Compound & Space group & System & Functional & Remark & Surface energy σ [J m-2] \\
\hline
Rh$_4$Ru (0 0 1) & I4/m & 5.7 Å thick film & rVV10 & doubtful: it includes the strain energy of another functional's geometry & 2.78 \\
ZrY$_2$As$_3$ (0 0 1) & I4/mmm & 16.8 Å thick film & r²SCAN & - & 0.74 \\
Pt8Ga & I4/mmm & (110) surface, 11.7 Å film & r²SCAN & - & 1.99 \\
Cs2TcBr4I2 & I4/mmm & (100) surface, 15.5 Å film & r²SCAN & - & 0.12 \\
Mo$_3$V$_5$ (1 1 0) & P4/mmm & 6.4 Å thick film & GGA-PBEsol & - & 2.94 \\
ordered In$_{0.8}$Ga$_{0.2}$As (1 0 0) & I$\bar{4}$ & 19.0 Å thick film & GGA-PBEsol & - & 0.79 \\
SrNiGa3 & I4mm & (100) surface, 4.3 Å film & HSE12s & doubtful: it includes the strain energy of another functional's geometry & 0.97 \\
L12 NiFe$_3$ (1 1 1) & - & 4.0 Å thick film & r²SCAN & doubtful: it includes the strain energy of another functional's geometry & 2.16 \\
Ta$_2$Mn$_2$O$_7$ (0 1 0) & C2/m & 8.9 Å thick film & GGA-PBEsol & not the ground state & 0.57 \\
Ca2CdO3 & Immm & (001) surface, 20.0 Å film & SevenNet-l3i5+D3(BJ) (machine-learned potential) & - & 1.73 \\
Pt$_3$Nb$_2$ (0 0 1) & Immm & 14.2 Å thick film & r²SCAN & - & 2.59 \\
anti-B-sesquioxide-type Mg$_3$N$_2$ (0 0 1) & - & 10.6 Å thick film & HSE & doubtful: it includes the strain energy of another functional's geometry & 2.37 \\
Cu$_2$NiCo (11$\bar{2}$0) & P$\bar{6}$m2 & 7.4 Å thick film & EAM (force field) & - & 1.90 \\
NiSiP$_2$ (11$\bar{2}$0) & P3m1 & 5.2 Å thick film & LDA & doubtful: it includes the strain energy of another functional's geometry & 1.11 \\
Al$_3$RhIr$_2$Hf$_3$ (10$\bar{1}$0) & P$\bar{6}$2m & 12.4 Å thick film & r²SCAN & - & 2.37 \\
V$_5$Si (0 1 0) & Cmmm & 18.3 Å thick film & r2SCAN+D3(BJ)-ATM & - & 3.39 \\